DFT results

When TiNbVSn(110) in F-43m (6.8 Å thick) is calculated with PBEsol+DMFT, the computed energy band gap is 0.00 eV.
We ran vdW-DF on CrB-type nickel monoboride and found that its near-Fermi-level density of states (DOS, window half-width ≈ 0.4 eV) is 0.321 states/eV per atom.
We ran DFT (PBEsol) on ordered Ba0.75Sr0.25Po in Pm-3m and found that its average volume per atom is 43.0 A^3/atom.
When the (311) surface plane of auricupride (AuCu3) (4.5 Å thick) is calculated with r2SCAN meta-GGA, the mean nearest-neighbor separation is 2.486 Å, the geometric slab thickness excluding atomic radii is 3.531 Å and the minimum nearest-neighbour distance is 2.439 Å.